Computed values

* potassium diiodoargentate (KAgI<sub>2</sub>) (#164): SCAN formation energy per atom -1.0 eV atom⁻¹
* ordered InTe<sub>0.5</sub>Se<sub>0.5</sub> (#160): PBE+D3(BJ) formation energy per atom -0.4 eV atom⁻¹
* TaHfN<sub>2</sub> (#187): DFT-LDA (remark: doubtful: it includes the strain energy of another functional's geometry) formation energy per atom -1.8 eV atom⁻¹
* Ir<sub>6</sub>ZrMgSi<sub>4</sub> (#191): PET-OMat-S (machine-learned potential) formation energy per atom -0.6 eV atom⁻¹
* Co2PtNiSi4 (Pm): GGA-PBEsol formation energy per atom -0.7 eV atom⁻¹
* niobium diselenide (NbSe<sub>2</sub>), two-dimensional crystal: GGA-PBE formation energy per atom -0.9 eV atom⁻¹
* SnAl<sub>2</sub>BaO<sub>6</sub> (#155): GGA-PBE (remark: doubtful: it includes the strain energy of another functional's geometry) formation energy per atom -2.3 eV atom⁻¹
* V<sub>2</sub>Ti<sub>2</sub>HfN<sub>5</sub> (#166): GGA-PBEsol formation energy per atom -1.6 eV atom⁻¹
* CuPdLi (#74): GGA-PBEsol formation energy per atom -0.2 eV atom⁻¹
* Si<sub>4</sub>GeC<sub>3</sub> (#215): GGA-PBEsol formation energy per atom 0.2 eV atom⁻¹
* Ti<sub>3</sub>SnCGe<sub>3</sub> (#8): SevenNet-0 (machine-learned potential) (remark: doubtful: it relaxed to a cell whose proportions differ from the given one's by over 8%) formation energy per atom -0.2 eV atom⁻¹
* chalcopyrite copper aluminum ditelluride: PET-OMAD-S+D3(BJ) (machine-learned potential) formation energy per atom -0.2 eV atom⁻¹